compound, symmetry, functional, ΔH_f [eV per atom]
Ba4Cu3O7, "Cmmm, #65", r2SCAN+U, -2.04
Nb3PoBr3Cl4, "P3m1, #156", r2SCAN+rVV10, -1.27